## rhombohedral InGaMgO4 (R3m, #160)
PBE results
heat of formation: -1.92 eV/atom

## monoclinic ordered Sc0.625Al0.125In0.25N (P2, #3), -1.5% biaxial strain in the (001) plane
SevenNet-0 (machine-learned potential) results
strain energy per atom: 6.618 meV/atom
average in-plane normal stress (+ tensile, − compressive): -6.322 GPa

## tetragonal Hf2Zr2NbN5 (I4/mmm, #139), -1% biaxial strain in the (110) plane
PBE results
atomic volume: 11.5 Å3/atom

## orthorhombic HfTaW2Si4 (Pmmm, #47)
PBEsol results
atomic volume: 15.2 Å3/atom